Simulation summary

1. scheelite-type ZrGeO$_4$: LDA (remark: doubtful: it includes the strain energy of another functional's geometry) formation energy from the elements -2.96 eV per atom
2. GeSi$_3$C$_3$Sn in P3m1, no. 156, neutral V$_{Ge}$, 32-atom simulation cell: GFN1-xTB (tight binding) near-Fermi-level density of states (DOS, window half-width ≈ 0.4 eV) 0.132 states/eV per atom
3. Ge$_3$Si in P$\bar{1}$, no. 2, neutral Ge$_{i}$, 32-atom cell, Ge-rich growth conditions: MACE-MPA-0 (machine-learned potential) E$_f$ 2.84 eV
4. MgGeN$_2$(11$\bar{2}$0) surface in R3m, no. 160, 9.6 Å slab: PET-OMat-S (machine-learned potential) E$_{surf}$ 1.12 J m-2
5. HfLi$_2$O$_3$(010) surface in C2/c, no. 15, 4.5 Å slab: PBE ionization potential (IP) 4.82 eV
6. SiGe$_2$N$_4$ in Fd$\bar{3}$m, no. 227: PBE+D2 (remark: doubtful: it includes the strain energy of another functional's geometry) formation energy from the elements -0.36 eV per atom
7. LiNaSe(110) surface in F$\bar{4}$3m, no. 216, 18.4 Å slab: PBEsol (remark: doubtful: the cells may differ in a second way, such as a distortion that only some of them made, so their differences needn't come from the stated change) calculated minimum direct band gap 2.217 eV
8. cubic ZrC: PBEsol crystallographic density D$_x$ 6.726 g/cc, mean NN distance 2.336 Å, avg. distance from Zr to its 6 NNs 2.336 Å; vs lab value: density = 6.63 g/cm³ (NaCl type, theoretical density)
9. SnSiO$_4$(110) surface in C222$_1$, no. 20, 5.1 Å slab: MACE-MPA-0 (machine-learned potential) E$_{surf}$ 0.36 J m-2
10. Ti3SiO8 in Immm: PBE (remark: doubtful: it includes the strain energy of another functional's geometry) enthalpy of mixing ΔH$_{mix}$ from the P42/mnm end members TiO$_2$ and SiO$_2$ 39.89 meV atom⁻¹
11. hcp Al(11$\bar{2}$0) surface, 8.5 Å slab: PBE E$_{surf}$ 0.92 J m-2; vs lab value: Al (Fm-3m): mean surface energy = 1.12 J/m²
12. InAlN2 in I-42d, (110) surface, 5.0 Å film: HSE06@PBE ionization potential (IP) 5.90 eV
13. corundum-type In2O3 in R-3c, (0001) surface, 12.1 Å film: LAK CBM depth below vacuum 4.48 eV; vs lab value: In2O3 (Ia-3): electron affinity = 4.45 eV
14. CaCN2 in R-3m, (11-20) surface, 5.6 Å film: SevenNet-0 (machine-learned potential) E$_{surf}$ 0.60 J m-2
15. LiAsSe$_2$(110) surface in C2/m, no. 12, 10.8 Å slab: PBE+D3 (remark: doubtful: it includes the strain energy of another functional's geometry) E$_{surf}$ 0.27 J m-2
16. Li4Zn4As3P in P-43m: LDA volume per atom 15.8 Å^3/atom